amorphous InGaZnO4, O atom (neighbours Zn at 1.93 Å (which has 5 O), In at 2.09 Å (5 O), In at 2.12 Å (4 O), Zn at 2.36 Å (4 O); 4.39 Å from the defect) at an O vacancy holding one H (charge 0; as H on metal; the missing O was bonded to 3 In; nearest metals In at 2.0 Å, In at 2.2 Å, In at 2.3 Å, Zn at 3.1 Å and In at 3.1 Å) by LAK on r2SCAN geometries (remark: a learned potential made the glass; the structure isn't a minimum in HSE06; it may ionize in a larger cell; this form is never the stable one in HSE06) -> net s spin on the atom (in its PAW sphere) 0.006 electrons, net p spin on the atom (in its PAW sphere) 0.053 electrons